Simulation summary

With DFT (PBE), we obtain for Zn substituting for Au in RbAu (Pm-3m) (1 in 16) (remark: doubtful) a net spin moment of the cell of 0.245 μB and a largest spin moment on one atom of 0.033 μB.

Calculations on W₂MoS₆ (tungsten molybdenum sulfide) (Cm, No. 8) with DFT (PBEsol) (remark: doubtful: it includes the strain energy of another functional's geometry) yield a formation energy of -1.01 eV/atom.